First-principles data

Q: What does r2SCAN give for ZnGa4Al15 in P4/mmm?
A: The ε2^inter(3 eV) is 6.5 and the ε2^inter(5 eV) is 1.2.

Task: estimate the r2SCAN result for polarite (Pd2PbBi).
Answer: N(EF) with SOC 0.37 per eV per atom

Q: What does r2SCAN give for HfTi2NiPd3As4 in Pm?
A: The nearest-neighbour bond length d(Ni–As) is 2.39 Å, the nearest-neighbour bond length d(Pd–As) is 2.43 Å, the nearest-neighbour bond length d(Ti–As) is 2.51 Å and the nearest-neighbour bond length d(Hf–As) is 2.66 Å.

Task: estimate the r2SCAN result for Y2Ru12Si7 in P-6.
Answer: ε2^inter(0.5 eV) 104, ε2^inter(0.75 eV) 59, ε2^inter(1 eV) 45, ε2^inter(1.25 eV) 33, ε2^inter(1.5 eV) 25 and ε2^inter(2 eV) 25

Q: What does r2SCAN give for Zn7Al6 in R-3m?
A: The ε2^inter(3 eV) is 6.1 and the ε2^inter(5 eV) is 1.3.

Task: estimate the r2SCAN result for Cu2Au3Al2 in Immm.
Answer: Vzz(Cu) 2.44 ×10²¹ V/m², quadrupole asymmetry parameter for copper 0.24, magnitude of e²qQ/h at the Cu site 13.0 MHz, Cu NQR frequency ν_NQR (highest line) 6.55 MHz, Vzz(Al) -1.31 ×10²¹ V/m² and quadrupole asymmetry parameter for aluminum 0.47

Q: What does r2SCAN give for PtSc6Se5 in C2/m?
A: The maximum ρλ over the transport axes is 75.5 ×10⁻¹⁶ Ω m².

Q: What does r2SCAN give for BaSrFe4O8 in P-31m?
A: The TN is 690 K, the mean-field critical temperature is 1580 K, the Curie-Weiss temperature θCW is -1450 K, the spin wave (SW) bandwidth WSW is 181 meV and the maximum magnon velocity is 50 km/s.

Task: estimate the r2SCAN result for La2Ag3Zn4Al in P-4m2.
Answer: number of 5d electrons per lanthanum atom in filled states 2.4, band center ε_5d − EF of occupied La states -2.00 eV, number of 4f electrons per lanthanum atom in filled states 0.2, band center ε_4f − EF of occupied La states -1.48 eV, number of 4d electrons per silver atom in filled states 9.8 and band center ε_4d − EF of occupied Ag states -5.24 eV

Q: What does r2SCAN+rVV10 give for La6US12 in R-3?
A: The Bader partial charge averaged over La sites is 1.94 e, the Bader partial charge averaged over U sites is 2.21 e and the Bader partial charge averaged over S sites is -1.16 e.

Task: estimate the r2SCAN result for BiSc4N3 in P63/mmc (remark: metallic, and in good metals electrons carry most of the heat).
Answer: B/G 1.61, longitudinal speed of sound 6.48 km/s, shear sound velocity 3.77 km/s, average sound velocity 4.19 km/s, TD 512 K and minimum lattice thermal conductivity 1.3 W/m·K

Q: What does r2SCAN give for TmOsB4 in Pbam?
A: The E_f is -0.67 eV per atom.

Task: estimate the r2SCAN+rVV10 result for KCdSbCl6 in P312.
Answer: magnitude of e²qQ/h at the Cl site 17.7 MHz and Cl NQR frequency ν_NQR (highest line) 9.76 MHz

Q: What does r2SCAN+rVV10 give for CaLaY2Se4 in P2/m?
A: The Fermi-level DOS projected onto Ca 3d orbitals (per eV per Ca atom) is 0.25, the Fermi-level DOS projected onto La 5d orbitals (per eV per La atom) is 0.78, the Fermi-level DOS projected onto La 4f orbitals (per eV per La atom) is 0.22, the Fermi-level DOS projected onto Y 4d orbitals (per eV per Y atom) is 0.85 and the Fermi-level DOS projected onto Se 4p orbitals (per eV per Se atom) is 0.063.

Q: What does r2SCAN give for Nb4Rh5In in P4/mmm?
A: The DOS at EF is 0.71 per eV per atom.

Q: What does r2SCAN give for Zr5Ir in C2/m?
A: The C46 is -15.4 GPa.

Q: What does r2SCAN give for BaAg2Zn2 in P-1?
A: The unscreened plasma frequency is 3.66 eV, the r.m.s. Fermi speed is 5.05 ×10⁵ m/s, the electrical resistivity times electron MFP is 20.4 ×10⁻¹⁶ Ω m², the smallest principal plasma frequency is 3.23 eV, the ωp,max is 4.09 eV and the ρλ product along the best axis is 17.2 ×10⁻¹⁶ Ω m².

Task: estimate the r2SCAN+U result for TaMoO5 in C2/c.
Answer: compression modulus 206 GPa

Task: estimate the r2SCAN result for Y2Ir4CuP3 in P-4m2.
Answer: number of 3p electrons per phosphorus atom in filled states 3.5 and band center ε_3p − EF of occupied P states -5.76 eV

Task: estimate the r2SCAN result for Ca2Pt3AuSi4 in P-4m2.
Answer: Vzz(Ca) 1.03 ×10²¹ V/m², quadrupole asymmetry parameter for calcium 0.33, magnitude of e²qQ/h at the Ca site 1.02 MHz and Ca NQR frequency ν_NQR (highest line) 0.216 MHz

Q: What does r2SCAN give for ordered MnAs0.5P0.5 in Pmma?
A: The E_f is -0.46 eV per atom.

Q: What does r2SCAN+rVV10 give for Rb2Sc2NpSe6 in C2/m?
A: The Bader partial charge averaged over Rb sites is 0.81 e, the Bader partial charge averaged over Sc sites is 1.82 e, the Bader partial charge averaged over Np sites is 1.91 e and the Bader partial charge averaged over Se sites is -1.19 e.

Task: estimate the r2SCAN result for Y2Pd in I4/mmm.
Answer: hyperbolic window width 0.00 eV and interband ε2 averaged over 800–2500 nm 23

Task: estimate the r2SCAN result for LaAgZnIn in F-43m.
Answer: volume-normalised absorption cross-section of a small spherical particle in water over 400–700 nm 20 μm²/μm³ and volume-normalised absorption cross-section of a small spherical particle in water over 700–1350 nm 4.2 μm²/μm³